Crystal, Symmetry, Method, Volume-normalised absorption cross-section of a small spherical particle in water over 400–700 nm [μm²/μm³], Volume-normalised absorption cross-section of a small spherical particle in water over 700–1350 nm [μm²/μm³]
CaIrPtGe2, P4/nmm, r2SCAN, 22, 5.4
ZrTi2Ru3, P4/mmm, r2SCAN, 7.1, 3.4
La2PdAl, P4/mmm, r2SCAN, 18, 4.8
Sc6SiBi2, P-62m, r2SCAN, 14, 5.3
LaCuGa3, I-4m2, r2SCAN, 13, 5.2
Zr2PdAs2, P63/mmc, r2SCAN, 15, 5.0
CaCu5-type lanthanum pentanickel, -, r2SCAN, 16, 4.0
Mn2Fe3, P4/mmm, r2SCAN, 14, 3.9
Ca2PdGa3, P63/mmc, r2SCAN, 18, 5.0
Sc4Ge3, I-43d, r2SCAN, 15, 4.6
LaAu2Zn, Pnma, r2SCAN, 21, 4.6
LaMg8Al4, I4/mmm, r2SCAN, 9.9, 2.6